Computed values

Compound; Symmetry; Case; Functional; Bulk modulus [GPa]
Ir3Si; Pm-3m, #221; lattice parameters set to Ni3Si values; PBE; 944
Ni3Pt; Pm-3m, #221; lattice parameters set to Ni3Fe values; PBE; 320